First-principles data

With DFT (r2SCAN), we obtain for the (110) surface of Ca2Pb2YInTe6 (C2/m) a surface energy of 0.34 J/m².
With DFT (r2SCAN), we obtain for the Ga<sub>4</sub>BeCo<sub>5</sub>(112) surface (No. 123) a surface energy of 1.99 J/m².